Calculated properties

wolframite-type ScTaO4, P-for-O substitution (P_O)
functional: the study of a defect (r2SCAN, along one configuration coordinate)
full width at half-maximum (FWHM) of the defect-related PL band at 300 K: 0.62 eV
total Huang-Rhys (HR) factor of the defect centre: 16.5